First-principles data

DFT-LDA predicts that SnGeS4 (space group #164) has an electron effective mass of 0.35 m_e.
MACE-MPA-0 (machine-learned potential) predicts that ZnWO4 (space group #13) (-0.75% uniaxial strain along [100]) has an energy relative to the unstrained cell of 0.286 meV/atom and a uniaxial stress, positive in tension of -1.048 GPa.
PW91 predicts that L12 AuAg3 (space group #221) has a volume of 17.7 Å³/atom.
PBEsol+SOC predicts that a sheet of Bi2SeTe2 has a calculated band gap of 0.33 eV.
GW (G0W0 from PBE) gives MgBe2N2 (space group #164) a calculated band gap of 5.76 eV.
HSE06@PBE gives LiGaO2 (space group I41/amd) a calculated band gap of 5.06 eV. Measurements on LiGaO2 (orthorhombic, Pna21) find a band gap of 5.6 eV.
DFT (PBE) predicts that beta-quartz GeO2 has a calculated smallest direct gap of 3.059 eV. Measurements on GeO2 (rutile, P42/mnm) find a band gap of 4.68 eV.
DFT-LDA predicts that Pd4Cu5Sn3 (space group #156) has a formation energy of -0.25 eV/atom.